First-principles data

| Formula | Space group | Method | Lowest optical vibration [cm⁻¹] | Highest vibration at Γ, with the longitudinal shift [cm⁻¹] |
|---|---|---|---|---|
| V7SbO20 | P1 | r²SCAN+rVV10 | 83 | 1011 |
| Cu$_{2}$O$_{3}$Ti | Pmmn | r²SCAN+U+rVV10 | -59 | 690 |